First-principles data

Calculations on LaMgTiN3 (C2/c) with r²SCAN yield a cell volume per atom of 12.8 Å^3/atom.

With r²SCAN+U, we obtain for Li3MnAl2NbO7 (R3m) a formation enthalpy of -2.74 eV/atom.

Calculations on B20 ruthenium monosilicide with r²SCAN yield a ρ_calc of 8.24 g/cm^3, an energy above the convex hull of competing phases of -77 meV atom⁻¹ and an E_coh of 6.14 eV/atom. Experiment gives it a density of 8.25 g/cm³ (FeSi type).

With r²SCAN+rVV10, we obtain for magnesium tellurite molybdate (P21212) a shear elastic modulus of 37 GPa and a tensile modulus of 94 GPa.

Calculations on the thorium technetium oxide ThTc2O6 (Pnma) with HSE yield a calculated band gap of 2.63 eV.

With r²SCAN+U, we obtain for Cu10Fe2Sc11ZrO25N (Pm) a magnetization M of 0.00 μ_B/atom.

Calculations on Al2WO6 (Pbcn) with r²SCAN yield a cell volume per atom of 9.5 Å^3/atom.

With r²SCAN, we obtain for Co3Al (P4/mmm) a K_0 of 177 GPa.

With r²SCAN, we obtain for the copper hafnium oxide Cu2Hf2O5 (Immm) a formation enthalpy of -2.42 eV/atom.

Calculations on the cesium magnesium manganese antimonide CsMgMnSb2 (P42/mmc) with r²SCAN yield a magnetization M of 0.80 μ_B/atom.

With r²SCAN, we obtain for CuPd2F6 (P-1) a ρ_calc of 5.47 g/cm^3, an energy above the convex hull of competing phases of 22 meV atom⁻¹ and an E_coh of 3.46 eV/atom.

Calculations on Co3Ni3C (P-3m1) (double counting: fixed, bands: r2scan, kelvin: 600) with r²SCAN+DMFT at 600 K with a fixed double counting yield a spectral weight on magnetic ions normalised to the total at the poorer edge of the DMFT energy gap, assigned 0 if there is no gap or a broad band sets it of 0.00 %.

With r²SCAN, we obtain for the vanadium manganese carbide V8Mn12C5 (Pmmm) a K_0 of 123 GPa.

Calculations on the barium molybdenum sulfide Ba3MoS6 (Pbcn) with r²SCAN yield a cell volume per atom of 29.6 Å^3/atom.

Calculations on the lanthanum silver magnesium selenide LaAgMgSe3 (Pnma) with r²SCAN+rVV10 yield a calculated lowest direct bandgap of 1.49 eV.

With r²SCAN, we obtain for MnCoSi3 (P-4c2) a cell volume per atom of 11.8 Å^3/atom.